r2SCAN run on L12 Ni3Sn [Pm-3m], temperature: 300 (remark: without scattering by electrons; metallic, and in good metals electrons carry most of the heat; the lattice part leaves out scattering by electrons, so may be too high) finished: phonon thermal conductivity κ_ph in the direction where it is highest, from the Boltzmann equation with r2SCAN at 300 K = 10.86 W m⁻¹ K⁻¹, Tr(κ_L)/3 of the isotopically pure material at 300 K (BTE, r2SCAN functional) = 11.56 W m⁻¹ K⁻¹, BTE-calculated LTC along the a axis at 300 K using r2SCAN = 10.86 W m⁻¹ K⁻¹, lattice thermal conductivity along the b axis at 300 K (BTE, r2SCAN) = 10.86 W m⁻¹ K⁻¹, lattice thermal conductivity κ_L in the c direction at 300 K from the phonon BTE with the r2SCAN functional = 10.86 W m⁻¹ K⁻¹
r2SCAN run on Fe2B3 [Cmcm, No. 63], temperature: 300 (remark: without scattering by electrons or spins; metallic, and in good metals electrons carry most of the heat; the lattice part leaves out scattering by electrons, so may be too high) finished: phonon thermal conductivity κ_ph in the direction where it is highest, from the Boltzmann equation with r2SCAN at 300 K = 18.33 W m⁻¹ K⁻¹, Tr(κ_L)/3 of the isotopically pure material at 300 K (BTE, r2SCAN functional) = 13.95 W m⁻¹ K⁻¹, BTE-calculated LTC along the a axis at 300 K using r2SCAN = 12.60 W m⁻¹ K⁻¹, lattice thermal conductivity along the b axis at 300 K (BTE, r2SCAN) = 9.22 W m⁻¹ K⁻¹, lattice thermal conductivity κ_L in the c direction at 300 K from the phonon BTE with the r2SCAN functional = 18.33 W m⁻¹ K⁻¹
r2SCAN run on Be3WN4 [Pmn2_1, No. 31], temperature: 300 finished: phonon thermal conductivity κ_ph in the direction where it is highest, from the Boltzmann equation with r2SCAN at 300 K = 32.35 W m⁻¹ K⁻¹, Tr(κ_L)/3 of the isotopically pure material at 300 K (BTE, r2SCAN functional) = 31.06 W m⁻¹ K⁻¹, four-phonon scattering fraction for heat-carrying modes at 300 K from the Boltzmann transport equation with r2SCAN = 3.0 %, phonon mean free path at 50% cumulative lattice thermal conductivity at 300 K (BTE, r2SCAN) = 127.4 nm, BTE-calculated LTC along the a axis at 300 K using r2SCAN = 32.35 W m⁻¹ K⁻¹, lattice thermal conductivity along the b axis at 300 K (BTE, r2SCAN) = 27.08 W m⁻¹ K⁻¹